{"formula": "AgAu2In2", "sg": "P4/mbm", "xc": "r²SCAN", "enthalpy of formation [eV/atom]": -0.12}
{"formula": "Ba7CaIr2O12", "sg": "R32", "xc": "r²SCAN", "average Bader charge of Ba [e]": 1.52, "average Bader charge of Ca [e]": 1.52, "average Bader charge of Ir [e]": 1.58, "average Bader charge of O [e]": -1.28}
{"formula": "Ca8AuAs5", "sg": "I-4", "xc": "r2SCAN+rVV10", "enthalpy of formation [eV/atom]": -1.32}
{"formula": "YbAl3AmO7", "sg": "Cmm2", "xc": "r²SCAN", "Yb 5d PDOS at E_F (states/eV/Yb atom)": 0.023, "Yb 4f PDOS at E_F (states/eV/Yb atom)": 5.18, "Al 3p PDOS at E_F (states/eV/Al atom)": 0.006, "Am 6d PDOS at E_F (states/eV/Am atom)": 0.078, "Am 5f PDOS at E_F (states/eV/Am atom)": 4.83, "O 2p PDOS at E_F (states/eV/O atom)": 0.038}
{"formula": "Na3LiSe2", "sg": "P-4m2", "xc": "r²SCAN", "principal EFG component V_zz at the Li site [×10²¹ V/m²]": 0.02, "quadrupole asymmetry parameter for lithium": 0.00, "Li quadrupolar coupling constant C_Q (absolute value) [MHz]": 0.019, "highest Li NQR frequency [MHz]": 0.010, "principal EFG component V_zz at the Se site [×10²¹ V/m²]": -3.34, "quadrupole asymmetry parameter for selenium": 0.99}
{"formula": "BiSbTeO6", "sg": "P-31c", "xc": "r²SCAN", "pressure coefficient of the band gap dE_g/dP [meV/GPa]": -12.1, "calculated bandgap volume deformation potential α_V [eV]": 1.48, "calculated dE_g^dir/d ln V [eV]": 1.48, "bulk modulus [GPa]": 122}
{"formula": "Ba2Pt4Sn3Ge", "sg": "P-4m2", "xc": "r²SCAN", "per-atom electron population of the occupied Sn(5p) states": 2.9, "centroid of the occupied Sn 5p PDOS (E_F = 0) [eV]": -3.19, "per-atom electron population of the occupied Ge(4s) states": 1.6, "centroid of the occupied Ge 4s PDOS (E_F = 0) [eV]": -8.36, "per-atom electron population of the occupied Ge(4p) states": 2.9, "centroid of the occupied Ge 4p PDOS (E_F = 0) [eV]": -2.97}
{"formula": "guanidinium hexafluorosilicate (SiC2N6H12F6)", "sg": "C2/m", "xc": "r2SCAN+rVV10", "distance to the convex hull [meV/atom]": 0.0, "atomization energy per atom [eV/atom]": 4.25, "crystal density [g cm⁻³]": 1.82}
{"formula": "Ti5Ru6Sn", "sg": "Immm", "xc": "r²SCAN", "shear modulus μ [GPa]": 119, "elastic modulus [GPa]": 305, "Poisson ratio (ν)": 0.28, "crystal density [g cm⁻³]": 9.05, "bulk modulus [GPa]": 228, "universal anisotropy factor A_U": 0.15}
{"formula": "Ca5RhPd4", "sg": "P4/mmm", "xc": "r²SCAN", "Drude plasma frequency [eV]": 4.42, "root-mean-square Fermi velocity [×10⁵ m/s]": 7.07, "ρλ [×10⁻¹⁶ Ω m²]": 18.7, "ħω_p,min [eV]": 3.84, "ω_p,max [eV]": 5.41, "resistivity–mean free path product along the best axis [×10⁻¹⁶ Ω m²]": 13.3}
{"formula": "La6CBi3", "sg": "P21/c", "xc": "r2SCAN+rVV10", "per-atom electron population of the occupied La(5d) states": 2.0, "per-atom electron population of the occupied La(4f) states": 0.2, "centroid of the occupied La 4f PDOS (E_F = 0) [eV]": -1.51, "per-atom electron population of the occupied C(2p) states": 3.1, "centroid of the occupied C 2p PDOS (E_F = 0) [eV]": -1.93, "per-atom electron population of the occupied Bi(6s) states": 1.6}
{"formula": "TaCr4Al", "sg": "F-43m", "xc": "r²SCAN", "average Bader charge of Ta [e]": 0.56, "average Bader charge of Cr [e]": -0.41, "average Bader charge of Al [e]": 1.09}